{"compound": "Cs2Li3I5", "space_group": "C2/m", "system": "(001) surface, ending in half a plane of I over I and Li, from the bulk band edges", "method": "r2SCAN+rVV10", "IP [eV]": 7.05}